DFT results

Na2LiRhH6(110) surface (Fm-3m), 5.1 Å thick film
functional: r2SCAN
ionization energy: 5.36 eV

KCrO2(11-20) surface (P63/mmc), 7.6 Å thick film
functional: r²SCAN+rVV10
remark: not the ground state
ionization energy: 1.78 eV

NaSrBi, (10-10)-oriented film, thickness: approx. 7 Å, indexing: ordered cell, substitution: Ca for outermost Sr
functional: HSE06
ionization energy: 3.70 eV

Pb4O2SBr2 (C2/m), atomically thin sheet, 1-layer slab
functional: r²SCAN+rVV10
ionization energy: 5.65 eV

SrHgO2, (11-20)-oriented film, roughly 12 Å in thickness, outermost Hg sites occupied by Zn
functional: HSEsol
ionization energy: 5.38 eV

PbClI (P3m1), atomically thin sheet, 2-layer
functional: HSE06
remark: doubtful
ionization energy: 7.16 eV

Zr3Se4Te2, sulfur-for-tellurium substitution (S(Te)) in a sheet, with 25% sulfur
functional: HISS
ionization energy: 5.94 eV

BeZnS2(100) surface (Pmn21), 10.8 Å thick film
functional: SCAN
ionization energy: 6.55 eV

Ga3NAsSb(010) surface (Cm), 3.8 Å thick film
functional: PBEsol
ionization energy: 5.31 eV

Rb2PoBr6(111) surface (Fm-3m), 18.7 Å thick film
functional: TASK
ionization energy: 6.79 eV

AgAlSe2(10-10) surface (R-3m), 6.4 Å thick film
functional: LDA
ionization energy: 4.90 eV

PbCd2Se3 (C2/c), (010) surface, 12.3 Å film
functional: LDA
ionization energy: 4.92 eV

InGaAlAs3 (P3m1), (11-20) surface, 4.1 Å film
functional: HSE06
ionization energy: 5.79 eV

SrTl2O2 (R-3m), atomically thin sheet, 3-layer
functional: r²SCAN+D3(BJ)
ionization energy: 5.15 eV

α-HGaO2(010) surface, 7.4 Å thick film
functional: HSE06
ionization energy: 7.72 eV

SrMgH4(010) surface (Cmc21), 19.9 Å thick film
functional: r2SCAN
ionization energy: 5.08 eV